DFT results

Compound  Symmetry  Method  Result  lab value
Ta2GaAl  Cmcm  DFT (r2SCAN)  cell volume per atom 16 Å3/atom  -
Sc$_{2}$Ru$_{5}$SnB$_{2}$  P4/mbm  DFT (r2SCAN)  reflectance at 450 nm 45 %; reflectance at 550 nm 39 %; reflectance at 633 nm 39 %; reflectance at 650 nm 40 %  -
MgRhPt$_{2}$  Cmmm  DFT (r2SCAN)  average QTAIM atomic volume of Mg 5.0 Å3; average QTAIM atomic volume of Rh 15.0 Å3; average QTAIM atomic volume of Pt 19.6 Å3  -
Pd2IrTe6  P-31m  r2SCAN+rVV10  hyperbolic bandwidth 0.00 eV; average interband ε₂ between 800 and 2500 nm 41  -
BaNiAuGa$_{2}$  P4/nmm  DFT (r2SCAN)  real permittivity ε′ at 633 nm -10; dielectric loss factor ε″ at 633 nm wavelength 15  -
FrSr2Ta3O10  P4/mmm  DFT (r2SCAN)  electron effective mass m$_{n}$* (density of states) 0.87 m_0; N$_{c}$ at room temperature 2e+19 cm^-3; gap to the next-higher conduction band 0.72 eV; effective mass (holes) 2.7 m_0; DOS effective mass m*$_{DOS}$ (holes) 5.8 m_0; VB effective density of states at room temperature 3.5e+20 cm^-3  -
K$_{2}$VBr$_{4}$  Cmmm  r2SCAN+U+rVV10  magnetic moment 0.4 μB per atom  -
AgZn2PuO6  P1  r2SCAN+U  Ag 4d electron count per atom (filled states) 9.4; occupied Ag 4d band centre relative to the VBM -3.41 eV; Zn 3d electron count per atom (filled states) 9.9; occupied Zn 3d band centre relative to the VBM -5.38 eV; Pu 6d electron count per atom (filled states) 1.6; occupied Pu 6d band centre relative to the VBM -4.59 eV  -
Ba$_{3}$Pd$_{2}$Zn$_{9}$  Immm  DFT (r2SCAN)  bare Drude plasma energy 3.70 eV; smallest eigenvalue of the unscreened plasma frequency tensor 3.08 eV; first (lowest) plasmon energy 10.48 eV; plasmonic figure of merit −ε′/ε″ at 633 nm 0.63; solar absorptance at zero transmittance 34 %; luminous transmittance T$_{lum}$ for a 10 nm thin film 32 %  -
YSiO  R$\bar{3}$m  r2SCAN+SOC  r2SCAN band gap with spin-orbit coupling 0.79 eV  -
monoclinic rubidium dihydrogen phosphate  P2$_{1}$/c  DFT (r2SCAN)  ΔH$_{f}$ -2.0 eV per atom  RbH2PO4 (I-42d): formation enthalpy = -1562.9 kJ/mol (298 K)
LaPtSi3  I4mm  DFT (r2SCAN)  La-5d N(E$_{F}$) per eV per La atom 0.23; La-4f N(E$_{F}$) per eV per La atom 0.098; Pt-5d N(E$_{F}$) per eV per Pt atom 0.13; Si-3p N(E$_{F}$) per eV per Si atom 0.19  -